* Au2Ge2In2Mg3 in No. 8: DFT-HSE06 (remark: doubtful: the cell and its end members may not have kept one structure) energy of mixing from Mg3Au2Ge4 and Mg3Au2In4 in the C2/m structure 1.823 meV/atom
* Au2GeIn3Mg3 in No. 8: DFT-r2SCAN (remark: doubtful: it includes the strain energy of another functional's geometry) energy of mixing from Mg3Au2Ge4 and Mg3Au2In4 in the C2/m structure 7.296 meV/atom